DFT results

r²SCAN shifted to the HSE06 gap gives Gd5As2O10F (P1) a refractive index at 589 nm (at 18° from c) of 1.94, a refractive index at 589 nm (at 56° from b) of 2.01 and a refractive index at 589 nm (at 15° from a) of 2.01.
r²SCAN+U shifted to the HSE06 gap gives CsKUCl6 (P-31c) a refractive index at 589 nm (across c) of 1.59 and a refractive index at 589 nm (along c) of 1.58.
r²SCAN shifted to the HSE06 gap gives K$_{2}$CaThO$_{4}$ (P2/m) a refractive index at 589 nm (at 35° from c) of 1.77, a refractive index at 589 nm (along b) of 1.83 and a refractive index at 589 nm (at 17° from a) of 1.85.
r²SCAN+rVV10 shifted to the HSE06 gap predicts that RbRuH$_{2}$Cl$_{8}$ (P$\bar{1}$) has a refractive index at 589 nm (at 47° from b) of 2.62, a refractive index at 589 nm (at 38° from c) of 2.77 and a refractive index at 589 nm (at 23° from a) of 3.75.
r²SCAN+U shifted to the HSE06 gap gives CsV$_{3}$O(PO$_{4}$)(P$_{2}$O$_{7}$)$_{2}$ (Cm) a refractive index at 589 nm (at 36° from a) of 1.90, a refractive index at 589 nm (at 51° from c) of 1.93 and a refractive index at 589 nm (along b) of 1.98.
r²SCAN+U shifted to the HSE06 gap predicts that Ba$_{2}$FeWO$_{6}$ (Immm) has a refractive index at 589 nm (along a) of 2.39, a refractive index at 589 nm (along b) of 2.35 and a refractive index at 589 nm (along c) of 2.44.
r²SCAN+rVV10 shifted to the HSE06 gap gives C$_{12}$H$_{6}$F$_{4}$ (P$\bar{1}$) a refractive index at 589 nm (at 21° from b) of 1.49, a refractive index at 589 nm (at 11° from c) of 1.77 and a refractive index at 589 nm (at 43° from a) of 2.54.
r²SCAN+rVV10 shifted to the HSE06 gap predicts that Ce1 Na2 Pb3 Se6 (C2/m) has a refractive index at 589 nm (at 20° from a) of 3.35, a refractive index at 589 nm (along b) of 3.58 and a refractive index at 589 nm (at 39° from c) of 4.00.
r²SCAN+U shifted to the HSE06 gap predicts that Tl2UI4Br2 (C2/m) has a refractive index at 589 nm (at 12° from a) of 2.15, a refractive index at 589 nm (along b) of 2.18 and a refractive index at 589 nm (at 24° from c) of 2.20.
r²SCAN shifted to the HSE06 gap predicts that PbBiVO$_{5}$ (C2/m) has a refractive index at 589 nm (at 45° from a) of 2.31, a refractive index at 589 nm (along b) of 2.31 and a refractive index at 589 nm (at 23° from c) of 2.40.
r²SCAN+rVV10 shifted to the HSE06 gap gives BaYMnSe4 (P-1) a refractive index at 589 nm (at 3° from a) of 1.06, a refractive index at 589 nm (nearly perpendicular to the ab plane) of 2.73 and a refractive index at 589 nm (at 6° from b) of 3.01.
r²SCAN+U+rVV10 shifted to the HSE06 gap predicts that InCrSnF6 (P3m1) has a refractive index at 589 nm (across c) of 1.95 and a refractive index at 589 nm (along c) of 1.91.
r²SCAN+rVV10 shifted to the HSE06 gap predicts that BaSr$_{2}$CaSb$_{2}$O (I4mm) has a refractive index at 589 nm (across c) of 3.20 and a refractive index at 589 nm (along c) of 3.19.
r²SCAN shifted to the HSE06 gap gives CaTiN2 (P4/nmm) a refractive index at 589 nm (across c) of 3.07 and a refractive index at 589 nm (along c) of 2.83.
r²SCAN+U shifted to the HSE06 gap gives AgZnNiF$_{6}$ (C2/c) a refractive index at 589 nm (along b) of 1.91, a refractive index at 589 nm (at 40° from c) of 2.05 and a refractive index at 589 nm (at 38° from a) of 2.09.
r²SCAN+U shifted to the HSE06 gap predicts that CeGaSn$_{2}$Cl$_{8}$ (P$\bar{1}$) has a refractive index at 589 nm (nearly perpendicular to the bc plane) of 1.86, a refractive index at 589 nm (nearly perpendicular to the ac plane) of 1.88 and a refractive index at 589 nm (at 7° from c) of 1.91.